Task: estimate the harmonic transition-state theory on RPBE//rev-vdW-DF2 result for the reaction SiBr2I2* → SiBr2I* + I* on Si-terminated Mo5Si3(110) (remark: a much lower path may exist; DFT didn't follow the whole path).
Answer: log10 of the forward rate constant in s⁻¹ (200 °C) 1.5, log10 of the forward rate constant in s⁻¹ (300 °C) 3.5, log10 of the forward rate constant in s⁻¹ (400 °C) 4.9, log10 of the backward rate constant in s⁻¹ (300 °C, per site at unit coverages) 0.9 and log10 of the reaction probability per collision from the gas (300 °C) -9.4

Task: estimate the r2SCAN with a full core hole result for an O atom (neighbours Ga at 1.82 Å (which has 4 O), In at 2.17 Å (5 O), Ga at 2.17 Å (5 O), In at 2.29 Å (6 O)) in amorphous In-Ga oxide (In:Ga = 1:2) (defect-free, quenched sample 6, 1 eV broadening, energy scale calibrated to ZnO's measured peak) (remark: such values missed their lab check; a learned potential made the glass).
Answer: onset of the O K-edge absorption (where the cross-section reaches 0.25 Mb) 532.17 eV, centroid of the O K-edge absorption (over 528 to 548 eV) 538.56 eV, peak energy of the O K-edge absorption (1st of 2 peaks) 534.0 eV and peak energy of the O K-edge absorption (2nd of 2 peaks) 538.0 eV

Task: estimate the HSE06 on r2SCAN geometries result for an O atom (bonded to 4 In; 1.64 Å from the defect) at an O vacancy (charge +2; the missing O was bonded to 4 In; nearest metals In at 2.1 Å, In at 2.2 Å, In at 2.5 Å, In at 2.7 Å and In at 3.0 Å) in amorphous In-Ga-Zn oxide (In:Ga:Zn = 10:1:1) (remark: such values missed their lab check; a learned potential made the glass; includes a lasting rearrangement of the glass).
Answer: quadrupole coupling C_Q of ¹⁷O 3.87 MHz

Task: estimate the r2SCAN-D4/SMD//B3LYP-D4 with 12 explicit outer waters result for the dissociation of [Ru(C₂H₃N₃)₂(H₂O)₄]³⁺ into [Ru(C₂H₃N₃)₂(OH)(H₂O)₃]²⁺ and H⁺ in water (ligand, in any protonation state: 1,2,4-triazole) (remark: the same calculation in ωB97M-V/SMD missed its lab check; the method's mean absolute error on like measurements is 2.6 log units).
Answer: pKa at 25 °C -2.9